CsAuS$_2$ (space group P4/mbm, No. 127) | r²SCAN | atomic volume 29.6 Å3/atom
YCrF$_6$ (space group R$\bar{3}$, No. 148), -3% (0001) biaxial strain | PET-OMat-S (machine-learned potential) | atomic volume 16.6 Å3/atom
MgScS$_2$ (space group R$\bar{3}$m, No. 166) | SCAN | atomic volume 17.7 Å3/atom
ordered Sn$_{0.5}$Ge$_{2.5}$C (space group Cmm2, No. 35) | HSE | atomic volume 18.0 Å3/atom
ordered In$_{0.5}$Ga$_{0.5}$Te (space group I4/mcm, No. 140) | BEEF-vdW | atomic volume 32.7 Å3/atom
InScCu2O2Te2 (space group P4mm) | MS0 | atomic volume 17.7 Å3/atom
Cd$_3$S$_2$Te (space group P6$_3$mc, No. 186) | PBEsol+D3(BJ) | atomic volume 27.2 Å3/atom
NbTaV (space group Imma) | vdW-DF3-opt2 | atomic volume 16.8 Å3/atom